Mg-doped Ge (Fd-3m, 3.12 at.% substitutional Mg, 1.4×10²¹ cm⁻³), periodic array of neutral dopants, at the undoped r2SCAN lattice, no spin-orbit coupling, conduction band edge taken at L
functional: TASK on r²SCAN geometries
remark: not checked against measurements
impurity scattering potential for holes (rms matrix element times cell volume) at q = 0.78 Å⁻¹ and 0.40 eV from the valence band edge: 190 eV Å³

As-doped CdTe (F-43m, 4.5×10²⁰ cm⁻³, 3.12% of Te sites substituted), periodic array of neutral dopants, at the undoped r2SCAN+rVV10 lattice, no spin-orbit coupling
functional: TASK on r²SCAN geometries
remark: not checked against measurements
impurity scattering potential for holes (rms matrix element times cell volume) at q = 0.48 Å⁻¹ and 0.18 eV from the valence band edge: 84 eV Å³